[r2SCAN+U] trigonal Sr4Ni3O9 [P321, no. 150]: electrons per atom (filled shells, Ni 3d) = 8.0, band centre from the valence band top (filled shells, Ni 3d) = -3.57 eV, electrons per atom (filled shells, O 2p) = 5.1, band centre from the valence band top (filled shells, O 2p) = -2.34 eV
[r2SCAN+rVV10] Ag3SbTe4 [Pmn21]: electrons per atom (filled shells, Ag 4d) = 9.9, band centre from the Fermi level (filled shells, Ag 4d) = -4.26 eV, electrons per atom (filled shells, Sb 5s) = 1.6, band centre from the Fermi level (filled shells, Sb 5s) = -10.70 eV, electrons per atom (filled shells, Sb 5p) = 2.9, electrons per atom (filled shells, Te 5s) = 1.8
[r2SCAN] orthorhombic Ta4Mn3Ru [Pmmm, no. 47]: electrons per atom (filled shells, Ta 5d) = 3.9, band centre from the Fermi level (filled shells, Ta 5d) = -3.32 eV, electrons per atom (filled shells, Mn 3d) = 6.0, band centre from the Fermi level (filled shells, Mn 3d) = -2.27 eV, electrons per atom (filled shells, Ru 4d) = 7.3, band centre from the Fermi level (filled shells, Ru 4d) = -3.92 eV
[r2SCAN] orthorhombic Y3Au2Zn3 [Cmcm, no. 63]: electrons per atom (filled shells, Y 4d) = 2.3, band centre from the Fermi level (filled shells, Y 4d) = -2.10 eV, electrons per atom (filled shells, Au 5d) = 9.6, band centre from the Fermi level (filled shells, Au 5d) = -5.14 eV, electrons per atom (filled shells, Zn 3d) = 9.9, band centre from the Fermi level (filled shells, Zn 3d) = -7.40 eV
[r2SCAN] Zr2Ta4Zn3C3 [C2/c]: electrons per atom (filled shells, Zr 4d) = 3.0, band centre from the Fermi level (filled shells, Zr 4d) = -2.61 eV, electrons per atom (filled shells, Ta 5d) = 4.1, band centre from the Fermi level (filled shells, Ta 5d) = -3.10 eV, electrons per atom (filled shells, Zn 3d) = 9.9, band centre from the Fermi level (filled shells, Zn 3d) = -7.12 eV
[r2SCAN] tetragonal YbMnSb2 [P4/nmm, no. 129]: electrons per atom (filled shells, Yb 5d) = 1.9, electrons per atom (filled shells, Yb 4f) = 13.8, band centre from the Fermi level (filled shells, Yb 4f) = -0.21 eV, electrons per atom (filled shells, Mn 3d) = 5.5, band centre from the Fermi level (filled shells, Mn 3d) = -3.69 eV, electrons per atom (filled shells, Sb 5s) = 1.5
[r2SCAN+U] NaMn(AsO4)(CO3) [P21]: electrons per atom (filled shells, Mn 3d) = 4.8, band centre from the valence band top (filled shells, Mn 3d) = -3.68 eV, electrons per atom (filled shells, C 2p) = 1.4, band centre from the valence band top (filled shells, C 2p) = -5.19 eV, electrons per atom (filled shells, As 4s) = 0.5, band centre from the valence band top (filled shells, As 4s) = -8.77 eV
[r2SCAN+rVV10] monoclinic La2OI3 [C2/m, no. 12]: electrons per atom (filled shells, I 5p) = 5.2, band centre from the valence band top (filled shells, I 5p) = -3.69 eV
[r2SCAN+U] triclinic MgCr7(SO4)12 [P1, no. 1]: electrons per atom (filled shells, Cr 3d) = 4.0, band centre from the Fermi level (filled shells, Cr 3d) = -2.54 eV, electrons per atom (filled shells, S 3p) = 1.2, band centre from the Fermi level (filled shells, S 3p) = -6.85 eV, electrons per atom (filled shells, O 2p) = 4.9, band centre from the Fermi level (filled shells, O 2p) = -3.58 eV
[r2SCAN] trigonal Ag6Mo2O7ClF3 [P3m1, no. 156]: electrons per atom (filled shells, Cl 3p) = 5.5, band centre from the valence band top (filled shells, Cl 3p) = -3.61 eV, electrons per atom (filled shells, F 2p) = 5.7, band centre from the valence band top (filled shells, F 2p) = -4.15 eV
[r2SCAN] orthorhombic Sc2CoSi2 [Pbam, no. 55]: electrons per atom (filled shells, Sc 3d) = 2.0, band centre from the Fermi level (filled shells, Sc 3d) = -1.89 eV, electrons per atom (filled shells, Co 3d) = 7.9, band centre from the Fermi level (filled shells, Co 3d) = -1.78 eV, electrons per atom (filled shells, Si 3p) = 3.1, band centre from the Fermi level (filled shells, Si 3p) = -3.18 eV
[r2SCAN] cubic IrInSn [F-43m, no. 216]: electrons per atom (filled shells, Sn 5s) = 1.3, band centre from the Fermi level (filled shells, Sn 5s) = -7.92 eV, electrons per atom (filled shells, Sn 5p) = 2.5, band centre from the Fermi level (filled shells, Sn 5p) = -3.77 eV